Calculations on V$_{2}$TaC (P4/nmm) with DFT-PBEsol yield an energy of formation of -0.39 eV per atom.
With time-dependent r2SCAN, we obtain for MoTiN$_{2}$ (Pmmn) a main peak of electron energy loss by TDDFT of 27.2 eV.
Calculations on Mo$_{2}$NbC$_{2}$ (R$\bar{3}$m) with DFT-r2SCAN yield a density of 8.55 g/cm³, an energy above competing phases of 66 meV/atom, a cohesive energy of 6.86 eV/atom and a states at Fermi level of 0.48 per eV per atom.
Calculations on Ba2SrUO6 (P21/c) (carriers: electrons) with DFT-HSE06 (remark: or more) yield an electron mass in HSE06, in the lightest direction of 50 mₑ and an electron mass in HSE06, in the heaviest direction of 50 mₑ.
Calculations on CdLu$_{2}$O$_{4}$ (Fd$\bar{3}$m) with DFT-r2SCAN yield a theoretical band gap of 2.53 eV.
Calculations on the (0001) surface of Mn3Fe3Ga2 (P-6m2) with DFT-r2SCAN yield a surface energy of 1.70 J/m².
With r2SCAN+U, we obtain for Cu$_{3}$Ba$_{2}$O$_{5}$ (Cmmm) a volume of 15.0 Å³ per atom.
With r2SCAN+rVV10, we obtain for Hf$_{2}$Sb$_{3}$Te (Pnnm) a shear modulus of 45 GPa and a Young's modulus of 116 GPa.